formula; symmetry; case; functional; remark; result; measured
ZnSiO3 (zinc metasilicate); Ibam; -; GGA-PBE; -; calculated E_g (direct) 3.718 eV; -
KCdBi; P4/nmm; lattice fixed to that of KMgBi; DFT-LDA; without LO-TO splitting; top zone-centre optical mode 139 cm⁻¹; -
ReMn2Cu3Al6; C2/m; +1.5% uniaxial strain along [001]; PET-OMat-S (machine-learned potential); -; "total energy per atom referenced to zero strain 0.839 meV/atom; uniaxial stress σ (positive in tension) 1.396 GPa"; -
rutile TiO2; P42/mnm; +1.8% shear strain between [110] and [001]; AM05; doubtful; m_e* 0.82 m0; unstrained TiO2 (anatase, I41/amd): electron mass = 1 m_e (smallest effective mass, slightly oxygen-deficient)
In5P3As2; Cm; under uniaxial strain of +2.4% in the [010] direction, other dimensions fixed; GFN1-xTB (tight binding); -; "total energy per atom referenced to zero strain 4.461 meV/atom; uniaxial stress σ (positive in tension) 2.168 GPa"; -
Ge3In2O6; I4/mmm; -; r²SCAN; -; formation enthalpy -0.94 eV/atom; -
LaYGa2O6; P4/mmm; -; MACE-MPA-0 (machine-learned potential); -; formation enthalpy -2.68 eV/atom; -
SnCu3Hf4O12; Im-3; -; MACE-MPA-0 (machine-learned potential); -; volume per atom 11.9 Å3/atom; -